Calculated properties

Within r2SCAN meta-GGA, Ge substituting for Cu in Cu2Al3 [P-3m1] (1 in 12) (remark: doubtful) is found to have a substitution energy E$_{sub}$ of 2.02 eV. Within HSE06 hybrid DFT, Ca$_\text{Ag}$ (site 4 of 4) in monoclinic Ag4 Ge2 Hg1 S7 [Cc, #9] (substituted fraction x = 1/8) (remark: doubtful: it includes the strain energy of another functional's geometry) is found to have a substitution energy E$_{sub}$ of -2.28 eV. Within DFT-LDA, the (010) surface plane of orthorhombic MgTe$_2$ (magnesium ditelluride) [Pnnm, #58] (14.1 Å thick film) is found to have an electron affinity of 4.35 eV. orthorhombic Cu1 Mo1 Ru5 W1 [Amm2, #38] was studied in r2SCAN+SOC (remark: doubtful: it includes the strain energy of another functional's geometry), where its W$_2$Ru$_5$Cu–Mo$_2$Ru$_5$Cu mixing energy (Amm2 endmembers as reference) equals 0.099 meV per atom. hexagonal In2 N2 Sr1 [P6$_3$/mmc, #194] was studied in r2SCAN+D3(BJ)+SOC, where its conduction-band effective mass equals 0.11 m_e. Within PBEsol+D3(BJ), monoclinic Al3 As3 Ga3 P2 Sb1 [Cm, #8] is found to have a hole effective mass (harmonic mean over directions) of 0.206 m_e. Within HSE06 hybrid DFT, Y substituting for Ca in RbCaH3 [Pm-3m] (1 in 8) is found to have a calculated maximum bandgap in the neighbourhood of the Fermi energy of 4.047 eV and a calculated energy separation between the highest filled and lowest empty states of 0.000 eV. tetragonal Ge3 Si3 V1 W2 [I4mm, #107] was studied in r2SCAN+SOC, where its DOS within ~0.4 eV of E$_F$ equals 0.266 states/eV per atom. tetragonal Ba2 Ni3 P8 Pd1 [P-4m2, #115] was studied in DFT (PBEsol), where its calculated band-gap energy equals 0.00 eV. Within r2SCAN meta-GGA, Pd$_\text{i}$[0] in cubic F6 Pd1 Sb1 [Fm-3m, #225] (calculated in a cell of 32 atoms) is found to have a max. displacement of host atoms of 0.023 Å. Within HLE17, a neutral In vacancy (site 1 of 2) in YScIn2N4 [P2/m] (32-atom cell) is found to have a M$_{tot}$ per cell of 3.007 μB and a largest local spin magnetic moment μ$_{spin}$ of 0.372 μB. The (100) surface of Cd2ZnSeTe2 [Cmc21] (6.6 Å film) was studied in rMS-RPBEl, where its ionization potential equals 5.49 eV. Within HSE06 hybrid DFT, V$_\text{Cu}$[0] (4-fold site) in tetragonal Al4 Cu3 La2 Pd1 [P-4m2, #115] (calculated in a cell of 40 atoms) is found to have a DOS within ~0.4 eV of E$_F$ of 0.508 states/eV per atom. Te$_\text{Se}$ in orthorhombic Mo3 S6 Se2 V1 [Imm2, #44] (substituted fraction x = 1/4) was studied in rev-vdW-DF2 (remark: doubtful), where its DOS within ~0.4 eV of E$_F$ equals 0.359 states/eV per atom. CoSe2 [C2/m] was studied in DFT-LDA, where its DOS within ~0.2 eV of E$_F$ equals 0.369 states/eV per atom. Within GW (G0W0 from r2SCAN), tetragonal Mg3 O8 Sn5 [P4mm, #99] is found to have a calculated band-gap energy of 1.83 eV. Within optPBE-vdW, Lu$_\text{Sn}$ in alpha-PbO2-type tin(IV) oxide (substituted fraction x = 1/8) (remark: doubtful: it includes the strain energy of another functional's geometry) is found to have a substitution energy E$_{sub}$ of -3.09 eV. A 2D sheet of WO$_2$Cl$_2$ (tungstyl chloride) was studied in HSE06 hybrid DFT, where its ionization potential equals 8.98 eV. Cs$_\text{Ba}$ (9-fold site) in trigonal Ba3 Mn1 O6 Sb2 [P-3, #147] (substituted fraction x = 1/9) was studied in DFT (PBEsol), where its DOS within ~0.4 eV of E$_F$ equals 0.210 states/eV per atom, its spin polarization near the Fermi level equals 5.26 %, its M$_{tot}$ per cell equals 12.79 μB and its largest local spin magnetic moment μ$_{spin}$ equals 3.908 μB. Within HSE06 hybrid DFT, Se$_\text{Sb}$ (next to 1 In and 5 Sn) in tetragonal In1 Sb3 Sn2 [I4/mmm, #139] (substituted fraction x = 1/15) (remark: doubtful) is found to have a DOS within ~0.4 eV of E$_F$ of 0.413 states/eV per atom. Within DFT (PBEsol), the monoclinic Ir2 Ni8 Zn1 (001) surface [C2/m, #12] (10.9 Å thick film) is found to have a DOS within ~0.2 eV of E$_F$ of 1.412 states/eV per atom, a spin polarization near the Fermi level of -28.17 % and a largest local spin magnetic moment μ$_{spin}$ of 0.868 μB. Bi substituting for Hf in SrHfO3 [Pnma] (1 in 8) was studied in r2SCAN meta-GGA, where its cell parameter a equals 5.835 Å, its lattice parameter b equals 8.210 Å, its c-axis length equals 5.793 Å, its mean dopant–neighbour distance over the 6 closest atoms equals 2.198 Å and its change in average atomic volume equals 1.642 %. Within DFT-LDA, tetragonal Cu1 O2 Sn1 [P4mm, #99] is found to have a DOS within ~0.4 eV of E$_F$ of 0.547 states/eV per atom. hexagonal Ca1 Ge3 Rh6 Sb1 [P-6m2, #187] was studied in r2SCAN+rVV10+SOC, where its DOS within ~0.4 eV of E$_F$ equals 0.381 states/eV per atom.